Calculated properties

Calculations on a neutral Sn interstitial in Sn2HfSiO6 [R3] (40-atom cell, from the pure elements) with r²SCAN+rVV10 (remark: doubtful) yield an energy of formation of 2.18 eV.
Calculations on a neutral Ga self-interstitial in GaIn2N3 [C2221] (24-atom cell, chemical potentials of the pure elements) with WC (remark: doubtful: it includes the strain energy of another functional's geometry) yield an energy of formation of 5.79 eV.
With GGA-PBEsol, we obtain for a neutral Cr monovacancy (next to 8 Cr) in Cr3V [P4/mmm] (supercell of 32 atoms, under chromium-rich conditions) an energy of formation of 3.96 eV.
Calculations on a neutral La vacancy (12-fold site) in La2Pt3Zn2 [P21/m] (28-atom cell, from the pure elements) with HSE06 hybrid DFT (remark: doubtful: it includes the strain energy of another functional's geometry) yield an energy of formation of 3.06 eV.